HSE06-D3(BJ)//r2SCAN+rVV10 with a CCSD(T) cluster correction run on OH-terminated α-cristobalite SiO2(101) with 4.9 OH nm⁻² as single silanols, reaction O-H* + SiH3(NMe2) → O-SiH3* + HNMe2 (first ligand exchange), A_cell = 1.63 nm² (remark: not checked against measurements) finished: energy of adsorption of the unreacted species (exothermic taken as negative) = -0.73 eV, overall reaction energy ΔE (isolated reactants → isolated products) = -0.71 eV, energy change on going from infinitely separated reactants to surface-bound products, before any desorb = -1.44 eV, gaseous product desorption energy = 0.72 eV
RPBE//r2SCAN+rVV10 run on bare silicon (001) wafer surface, 2×1 reconstructed, reaction Si4H10(g) → Si2H5* + Si2H5* (dissociative adsorption; the two halves go to facing atoms of two dimer rows) at whichever two nearby dimer atoms give the lowest path (bare Si and bare Si), in-plane supercell area 2.36 nm² (remark: not checked against measurements) finished: precursor-state adsorption energy before reaction (negative = bound) = 0.17 eV, energy of the product at the best site found, relative to the separated reactants = -1.52 eV
rev-vdW-DF2//r2SCAN+rVV10 run on H/Si(001)-(2×1), H-covered everywhere but the reaction site, reaction Si2H6(g) → SiH3* + SiH3* (dissociative adsorption; SiH3 goes to the Ge atom and SiH3 to the Si atom) at neighbouring atoms of two dimers in one row (bare Si and bare Ge), in-plane supercell area 2.36 nm² (remark: not checked against measurements) finished: precursor-state adsorption energy before reaction (negative = bound) = -0.67 eV, reaction energy ΔE, separated reactants → product = -2.51 eV
ωB97M-V//r2SCAN+rVV10 run on fluorinated monoclinic HfO2(-111), with 18.3 F per nm², ligand transfer F* + BCl3 → Cl* + BFCl2, which hands Cl to a top Hf atom (originally bonded to 5 F and 3 O; already with 1 Cl in place of as many F), 1.31 nm² cell (remark: not checked against measurements; the starting surface has a lower form; the surface is metastable, as it has a lower form) finished: adsorption energy of the unreacted molecule (negative = exothermic) = -0.47 eV
RPBE//r2SCAN+rVV10 run on β-Si3N4(0001) substrate with reactive-site densities of 6.0 NH2/nm² and 6.0 NH/nm², reaction N-HfCl3* + N2H4 → N-HfCl2(NHNH2)* + HCl (co-reactant's ligand exchange; following N-H* + HfCl4 → N-HfCl3* + HCl; the grafted Hf is bonded to one N and three NH2 of the surface), in-plane supercell area 1.50 nm² (remark: not checked against measurements) finished: precursor-state adsorption energy before reaction (negative = bound) = -0.11 eV, reaction energy ΔE, separated reactants → separated products = 1.17 eV, energy of reaction from isolated reactants to isolated products, at the best site identified = 1.11 eV, reaction energy excluding product desorption (separated reactants to adsorbed products) = 0.97 eV, product desorption energy = 0.20 eV
RPBE//r2SCAN+rVV10 run on fluorinated α-Al2O3(0001), with 15.3 F per nm², ligand transfer F* + Hacac → acac* + HF, which hands acac to a top Al atom (originally bonded to 3 O and 3 F), 1.37 nm² cell (remark: not checked against measurements) finished: adsorption energy of the unreacted molecule (negative = exothermic) = 0.29 eV, ΔE_rxn (separated reactants → separated products, lowest-energy surface configuration found) = 2.43 eV
HSE06-D3(BJ)//r2SCAN+rVV10 run on bare (-111) surface of monoclinic ZrO2, etch step CH2F2(g) → CH2F (on 1 O) + F (on 1 Zr) (CH2F2 breaking its C-F bond), A_cell = 1.33 nm² (remark: not checked against measurements) finished: adsorption energy of the pre-reaction complex (negative if exothermic) = -0.69 eV, ΔE (separated reactants → product) = -2.11 eV
ωB97M-V//r2SCAN+rVV10 run on clean GaN(10-10), etch step *GaCl + Cl2(g) → *GaCl-Cl + Cl (on 1 N) (Cl2 splitting its Cl-Cl bond; once the site has reacted with 1 Cl2), 0.99 nm² slab cell (remark: not checked against measurements) finished: adsorption energy of the unreacted molecule (negative = exothermic) = -0.35 eV
ωB97M-V//r2SCAN+rVV10 run on amorphous InGaZnO4 with 6.9 OH per nm², reaction O-Ta(NtBu)(NEt2)2* + H2O → O-Ta(NtBu)(NEt2)(OH)* + HNEt2 (co-reactant's ligand exchange; following O-H* + Ta(NtBu)(NEt2)3 → O-Ta(NtBu)(NEt2)2* + HNEt2; the grafted Ta is bonded to two O of the surface), 1.16 nm² cell (remark: not checked against measurements; one patch of a glass that a learned potential made; the reference surface relaxed to a lower form) finished: precursor-state adsorption energy before reaction (negative = bound) = -0.92 eV, reaction energy ΔE, separated reactants → separated products = -0.08 eV, energy of reaction from isolated reactants to isolated products, at the best site identified = -0.30 eV, reaction energy excluding product desorption (separated reactants to adsorbed products) = -0.85 eV, product desorption energy = 0.78 eV
rev-vdW-DF2//r2SCAN+rVV10 run on H-covered Ge(110) with one adatom bound to each topmost Ge, etch step (*Ge)(*GeH)GeF2 + HF(g) → (*Ge)GeF3 + *GeH2 (HF breaking the Ge-Ge chain bond; once the site has reacted with 1 HF), A_cell = 1.36 nm² (remark: not checked against measurements) finished: adsorption energy of the pre-reaction complex (negative if exothermic) = -0.34 eV, ΔE (separated reactants → product) = 0.15 eV
rev-vdW-DF2//r2SCAN+rVV10 run on clean AlN(10-10) surface, etch step *AlBr + HBr(g) → *AlBr-Br + H (on 1 N) (HBr splitting its H-Br bond; once the site has reacted with 1 HBr), A_cell = 0.93 nm² (remark: not checked against measurements) finished: adsorption energy of the pre-reaction complex (negative if exothermic) = -0.88 eV
ωB97M-V//r2SCAN+rVV10 run on hydroxylated anatase TiO2(001) (4.7 terminal OH nm⁻²), reaction O-H* + HfCl4 → O-HfCl3* + HCl (first ligand exchange), in-plane supercell area 1.28 nm² (remark: not checked against measurements) finished: precursor-state adsorption energy before reaction (negative = bound) = -1.49 eV, reaction energy ΔE, separated reactants → separated products = -0.85 eV, reaction energy excluding product desorption (separated reactants to adsorbed products) = -1.17 eV, product desorption energy = 0.33 eV
RPBE//r2SCAN+rVV10 run on hydroxylated MgO (111) surface carrying 13.1 bridging OH per square nanometre, reaction O-H* + HfCl4 → O-HfCl3* + HCl (first ligand exchange), in-plane supercell area 0.91 nm² (remark: not checked against measurements) finished: precursor-state adsorption energy before reaction (negative = bound) = -0.66 eV, reaction energy ΔE, separated reactants → separated products = -0.88 eV, reaction energy excluding product desorption (separated reactants to adsorbed products) = -0.93 eV, product desorption energy = 0.05 eV
rev-vdW-DF2//r2SCAN+rVV10 run on bare W(110), reaction SiMe3(NMe2) → SiMe3* + NMe2* (dissociative adsorption), 1.13 nm² cell (remark: not checked against measurements) finished: precursor-state adsorption energy before reaction (negative = bound) = -1.11 eV, reaction energy ΔE, separated reactants → product = -2.18 eV
HSE06-D3(BJ)//r2SCAN+rVV10 run on fluorinated (111) surface of cubic bixbyite In2O3, 3.4 F atoms/nm², ligand transfer F* + BCl3 → Cl* + BFCl2, which hands Cl to a top In atom (originally bonded to 3 O and 3 F), 1.78 nm² slab cell (remark: not checked against measurements) finished: adsorption energy of the unreacted molecule (negative = exothermic) = -1.96 eV, overall reaction energy, separated reactants to separated products = -1.11 eV, E(adsorbed products) − E(separated reactants) = -1.37 eV, E_des of the gaseous product = 0.25 eV
ωB97M-V//r2SCAN+rVV10 run on bare GaAs(110) surface, reaction Mg(C5H5)2(g) → MgC5H5* + C5H5* (dissociative adsorption; MgC5H5 goes to the As atom and C5H5 to the Ga atom) at two bonded surface atoms (bare Ga and bare As), in-plane supercell area 1.35 nm² (remark: not checked against measurements) finished: precursor-state adsorption energy before reaction (negative = bound) = -0.88 eV, reaction energy ΔE, separated reactants → product = -0.77 eV